Computed values

Formula	Symmetry	Case	Method	Remark	Result
Mg3RhCu2	P-3m1, no. 164	neutral Mg-on-Cu antisite, 36-atom cell, from the pure elements	r²SCAN	-	formation energy 0.31 eV
Au3AgCu2	P4/mmm, no. 123	-	PET-OMat-S (machine-learned potential)	-	shear modulus (Hill average) 26.41 GPa; Young's modulus (Hill average) 74.07 GPa; elastic constant C11 149.4 GPa; elastic constant C12 106.9 GPa; elastic constant C13 121.7 GPa; elastic constant C33 137.8 GPa
IrPt2S6	C2/m, no. 12	-	rev-vdW-DF2	-	density of states within about 0.2 eV of the Fermi level 0.447 states/eV per atom
Nb3Se4	P63/m	Si substituting for Nb, 1 in 12	r²SCAN+D3(BJ)	-	density of states within about 0.4 eV of the Fermi level 0.370 states/eV per atom
Mg8In3	C2/m	-	mBEEF	doubtful: it includes the strain energy of another functional's geometry	formation energy -0.11 eV per atom
ordered Rb2Se0.5Te0.5	R-3m, no. 166	-	GGA-PBEsol	-	shear modulus (Hill average) 6.13 GPa; Young's modulus (Hill average) 16.06 GPa; elastic constant C11 21.66 GPa; elastic constant C12 10.09 GPa; elastic constant C13 10.43 GPa; elastic constant C33 22.09 GPa
CaPt7Bi2P2	I4/mmm, no. 139	Co-for-Pt substitution (12-fold site), 1 in 14	HSE	-	density of states within about 0.4 eV of the Fermi level 0.300 states/eV per atom; spin polarisation near the Fermi level -2.48 %; net spin moment of the cell 1.897 μB; largest spin moment on one atom 1.947 μB
Fe6Si	R-3m	Co substituting for Fe (next to 8 Fe), 1 in 24	r²SCAN	-	density of states within about 0.4 eV of the Fermi level 0.577 states/eV per atom; spin polarisation near the Fermi level -36.66 %; net spin moment of the cell 58.82 μB; largest spin moment on one atom 2.736 μB
Zr2WTiTe8	P-1	Ta substituting for Zr, 1 in 6	r²SCAN+SOC	-	density of states within about 0.4 eV of the Fermi level 0.480 states/eV per atom
Sr3In4Ge2	C2/m, no. 12	-	PET-OMAD-S (machine-learned potential)	-	volume 27.5 Å³ per atom
GeSbTe3	R3m, no. 160	2D sheet, 2 layers	HSE	doubtful	density of states within about 0.2 eV of the Fermi level 0.377 states/eV per atom
ZrTa5Nb4	P4/mmm, no. 123	(101) slab, 9.7 Å film	DFT-LDA	-	density of states within about 0.2 eV of the Fermi level 1.116 states/eV per atom